Br2Ca3ISb (P4/mmm, tetragonal) / optB88-vdW / average electron effective mass: 0.34 m₀
BaIS (Immm, orthorhombic) / PBEsol+D3 / average electron effective mass: 0.79 m₀
AsCdCs (C2/m, monoclinic) / GGA-PBEsol / average electron effective mass: 0.16 m₀
AsAuKRb (Ama2, orthorhombic) / r2SCAN meta-GGA / average electron effective mass: 0.37 m₀
AlC2CsO6 (R-3, rhombohedral) / r2SCAN meta-GGA / average electron effective mass: 0.71 m₀
ordered Mg0.5Cd0.25Zn0.25O (P3m1, trigonal) / r2SCAN meta-GGA / average electron effective mass: 0.29 m₀
BaFeO6S (P312, trigonal) / TASK / average electron effective mass: 1.84 m₀
AlCuInLiSe4 (I-4, tetragonal) / WC / average electron effective mass: 0.15 m₀
Al2Se2S (Cm) / PBEsol+D3(BJ) / average electron effective mass: 0.54 m₀
Mg6S5Te (Cm, monoclinic) / r²SCAN+D4 / average electron effective mass: 0.27 m₀
ordered BeZnSe1.5S0.5 (Cm, monoclinic) / r2SCAN meta-GGA (remark: doubtful) / average electron effective mass: 0.49 m₀
Al2CaTe4 (Cccm, orthorhombic) / GGA-PBEsol / average electron effective mass: 0.28 m₀
CdAlAsS (R3m) / DFT-LDA / average electron effective mass: 0.12 m₀
ordered ZnSiPSb0.5As0.5 (P1, triclinic) / GGA-PBEsol / average electron effective mass: 0.22 m₀
Ca2S5Zn3 (R3m, rhombohedral) / GGA-PBEsol / average electron effective mass: 0.22 m₀
LaTaN2O (Pmc21) / GGA-PBEsol / average electron effective mass: 0.52 m₀
Hf2O9Pb3Sn (P3m1, trigonal) / r2SCAN meta-GGA / average electron effective mass: 0.37 m₀
O11Sc2Si4 (P-1, triclinic) / r²SCAN+D3(BJ) / average electron effective mass: 1.65 m₀
ordered AlP0.2As0.8 (I-4m2, tetragonal) / PBEsol+D3(BJ) (remark: doubtful) / average electron effective mass: 0.33 m₀
Ag2La3LiO6 (C2/m, monoclinic) / GGA-PBEsol / average electron effective mass: 0.87 m₀
GaLaSe2 (Pm, monoclinic) / mBEEF / average electron effective mass: 0.53 m₀
HgMg3S4 (P-4m2) / DFT-LDA / average electron effective mass: 0.22 m₀
HfZrGe2O8 (Cm) / HSE03 / average electron effective mass: 0.61 m₀
Zn3Se2Te (P3m1) / MS-B86bl / average electron effective mass: 0.10 m₀
BaBiIn (P3m1, trigonal) / rSCAN / average electron effective mass: 0.18 m₀
Cl8Pb3Sn (Cm, monoclinic) / r2SCAN meta-GGA / average electron effective mass: 0.65 m₀
AlLaLi2Te4 (P2/m, monoclinic) / r²SCAN+D3(BJ) / average electron effective mass: 0.58 m₀
MgPbS2 (C2/m, monoclinic) / GGA-PBEsol / average electron effective mass: 0.29 m₀
Cd2HgMg3Te6 (P3m1, trigonal) / r2SCAN meta-GGA / average electron effective mass: 0.12 m₀
AlPOTe3 (P1) / mBEEF / average electron effective mass: 0.75 m₀
Ca3N2OZn (P4/mmm, tetragonal) / revTPSS / average electron effective mass: 1.03 m₀
Al2SiS (I-42d) / DFT-LDA / average electron effective mass: 0.33 m₀